Simulation summary

Crystal, Space group, Case, Method, Remark, Specific surface energy [J/m2], experiment
4H-Ag (0001), P63/mmc, 16.4 Å film, SCC-DFTB (tight binding), -, 1.07, Ag (Fm-3m): mean surface energy 1.14 J/m²
TiSiO4 (110), I41md, 8.8 Å film, RPBE, doubtful: it includes the strain energy of another functional's geometry, 0.23, -
ordered Hf0.5Zr0.5O2 (110), I41/a, 5.4 Å film, PET-MAD-S 1.6 (machine-learned potential), -, 1.92, -
CoNiAl2 (110), P4/mmm, 7.9 Å film, DFT-LDA, -, 2.14, -